Simulation summary

At the DD-PBE0 on HSE06 geometries level, a silicon substitutional on aluminum complexed with a beryllium substitutional on aluminum in wurtzite aluminum nitride in P63mc, no. 186 (charge +1, spin 1/2, about Cs symmetry, nucleus: Al with 4 N at 1.87 to 1.89 Å, 1.89 Å from the atom with the most spin) shows a quadrupole coupling eQVzz/h of ²⁷Al of 4.40 MHz and a net spin on the atom (in its Voronoi cell) of 0.000 electrons.

According to r2SCAN on r2SCAN+rVV10 geometries, the adsorbed product of the step N-SiH(NMe2)2* + N2H4 → N-SiH(NMe2)(NHNH2)* + HNMe2 (earlier: SiH(NMe2)3 binds at N-H and loses NMe2 as HNMe2) on β-Si3N4(0001) (6.0 NH2/nm², 6.0 NH/nm²) (coverage 0.67 per nm²) (remark: the product may have lower forms) has a shift of the vacuum level by the adsorbate (relative to the adsorbate-free surface) of 0.20 eV.

At the PBEsol level, adsorbed atomic Br on the (111) surface of Cu in Fm-3m (unreconstructed, with the A step (close-packed, with a square microfacet), on the vicinal (557) surface with terraces 12.4 Å wide, one Br per 7.6 Å of step, with Br at the step, in an fcc hollow, bonded to 1 Cu of the step's edge and 2 Cu of the terrace) (remark: not checked against measurements; on a coarse k-mesh; may be a saddle) shows an energy above its best site at the step of 0.18 eV.

At the LAK on r2SCAN geometries level, a Zn atom (bonded to 5 O; 3.90 Å from the defect) at an O vacancy (charge 0; the missing O was bonded to 1 In and 2 Ga; nearest metals Ga at 1.8 Å, In at 1.8 Å, Ga at 2.8 Å, Ga at 3.3 Å and Zn at 3.3 Å) in a-InGaZnO (In:Ga:Zn = 1:3:2) (remark: such values missed their lab check; a learned potential made the glass) shows a quadrupole coupling C_Q of ⁶⁷Zn of 8.3 MHz.

According to binary-encounter-Bethe (BEB) theory on G0W0 levels//ωB97X-D3(BJ), gaseous InCpMe (name: (cyclopentadienyl)(methyl)indium) (remark: not checked against measurements) has an electron-impact ionization rate coefficient (Maxwellian electrons, kT = 2 eV) of 1.4e-15 m³/s, an electron-impact ionization rate coefficient (Maxwellian electrons, kT = 3 eV) of 7.8e-15 m³/s, an electron-impact ionization rate coefficient (Maxwellian electrons, kT = 5 eV) of 3.8e-14 m³/s and an electron-impact ionization rate coefficient (Maxwellian electrons, kT = 10 eV) of 1.6e-13 m³/s.

At the ωB97M-V/C-PCM//B3LYP-D4 level, the aqueous etching reaction in which HF acts with H3PO4 to split the Si–N bond of Si(NH2)3-N(SiH3)2 (a model cluster for Si3N4) (3 further explicit waters, etchant at 1 mol/L, its parts already together, associative path) (remark: this method missed its lab check) shows a Gibbs energy of the third transition state relative to the separated reactants (Si-O forms and H transfer, 25 °C) of -41.8 kJ/mol and a Gibbs energy of the third intermediate relative to the separated reactants (adduct, 25 °C) of -137.8 kJ/mol.

According to r2SCAN+rVV10 on rev-vdW-DF2 geometries, an ordered monolayer of the sulfonic acid C6H6O3S (R-SO3H → RSO3* + H*, R = phenyl, H* on a surface anion) on clean β-Ga2O3(010) (4.37 molecules per nm², 3 per cell) (remark: this kind of calculation missed its lab check; such changes were mostly too negative) has a change in work function on coating (the step in the vacuum level, with no band bending) of -1.78 eV.

According to transition-state theory on RPBE, an isolated Co adatom at the B-type step (triangular microfacet) on Ni(111) (remark: the same calculation in r2SCAN+rVV10 missed its lab check on barriers; the adatom is metastable, as it's lower once it enters or rearranges the surface) has a rate per path of hopping on the terrace (25 °C) of 4.6e+10 s⁻¹ and a rate per path of hopping on the terrace (100 °C) of 1e+11 s⁻¹.

According to PBEsol, calcium diffusion along the Σ5 (310)[001] symmetric tilt grain boundary in fcc rhodium (remark: the same calculation in r2SCAN missed its lab check) has a migration barrier of the pair of substitutional Ca and a vacancy on Rh sites (along [001]) of 2.54 eV, a migration barrier of the pair of substitutional Ca and a vacancy on Rh sites (along [1-30]) of 2.79 eV, a migration barrier of the Ca interstitial or interstitialcy (along [001]) of 2.08 eV and a migration barrier of the Ca interstitial or interstitialcy (along [1-30]) of 2.45 eV.

At the LAK ΔSCF on r2SCAN geometries level, a Ga atom (neighbours O at 1.84, 1.84 and 1.86 Å; H at 1.58 Å; nearest metal Zn at 2.84 Å; 1.58 Å from the defect) at an O vacancy holding two H (charge 0; as two H on metals; the missing O was bonded to 1 Ga and 3 Zn; nearest metals Zn at 1.6 Å, Ga at 2.0 Å, Zn at 2.2 Å, Zn at 2.3 Å and Ga at 3.3 Å) in amorphous Ga-Zn oxide (Ga:Zn = 1:5) (remark: not checked against measurements; a learned potential made the glass) shows a core-level Ga 2p binding-energy shift (relative to its element's mean in the defect-free film) of 0.18 eV.

According to rev-vdW-DF2 on r2SCAN+rVV10 geometries, one Re adatom on free-standing monolayer 1H-MoS2 carrying a columnar O double substitution of S (remark: not checked against measurements) has a barrier to pass through the sheet from its deepest site of 3.13 eV.

According to r2SCAN+rVV10, one He atom in GeSe (amorphous) (at one cell's lowest site, centred 2.75 Å from the nearest atom of the undisturbed glass, closest contact He to Se 2.82 Å, at rest) (remark: a learned potential made the glass) has a Bader charge of He of -0.04 e, a largest displacement of an atom of the glass of 0.10 Å and a strain energy of the glass of 0.02 eV.

At the r2SCAN on HSE06 geometries level, a tungsten substitutional on hafnium complexed with a calcium substitutional on hafnium in monoclinic hafnia in P21/c, no. 14 (charge -1, spin 1/2, about C1 symmetry, nucleus: O with 1 W at 2.14 Å and 3 Hf at 2.16 to 2.26 Å, 2.14 Å from the atom with the most spin) shows a quadrupole coupling eQVzz/h of ¹⁷O of -2.02 MHz and a net spin on the atom (in its Voronoi cell) of 0.031 electrons.

At the r2SCAN+rVV10 level, the reaction O-H* + Ti(OiPr)4 → O-Ti(OiPr)3* + iPrOH (first ligand exchange) on hydroxylated wz-ZnO(0001) with 5.6 bridging OH per nm² (1.08 nm² cell) (remark: the polar slab has an unscreened field) shows a length of the new Ti-O bond in the product of 2.12 Å.

According to r2SCAN+rVV10, the band of the O-H stretch of hydrogen-bonded OH bonded to Hf and Si (one mode per cell) at the reacting site before the step O-HfCl3* + iPrOH → O-HfCl2(OiPr)* + HCl (earlier: HfCl4 binds at O-H and loses Cl as HCl) on (101) surface of α-cristobalite SiO2 with 4.9 Q³ silanols/nm² (1.6 nm² cell) has a mean length of the stretching bonds of 0.978 Å, a Cartesian force constant between the bond's two atoms (along the bond) of 42.9 eV/Å² and a hydrogen-bond length from H to O of 2.15 Å.

According to r2SCAN on r2SCAN+rVV10 geometries, a free-standing (010) slab of polar orthorhombic (Pca21) HfO2 with 6 cation layers (polar axis c, 2×1 cell, bare, doped with 1 Si for Hf per 53 Å² cell, dopants in the middle layers) (remark: not checked against measurements) has a solution energy (taking up α-cristobalite and giving off monoclinic HfO2) of 1.077 eV per Si.